Computed values

| Crystal | Symmetry | Case | Theory | Electronic density of states near the Fermi level (within about 0.4 eV) [states/eV per atom] |
|---|---|---|---|---|
| CoNi4Si5 | Cmmm | - | BLYP | 0.360 |
| GaAlBi2 | P3m1, No. 156 | Ga-site Si, biaxial ε_∥ = +2% on (0001), 11.1% Si | RPBE | 0.138 |
| HfZr3CN3 | Amm2 | neutral N-on-C antisite, 32-atom cell | r²SCAN | 0.277 |
| Si4C3Ge | Pm | B substituting for C (site 3 of 3), 16.7% B | GFN1-xTB (tight binding) | 0.134 |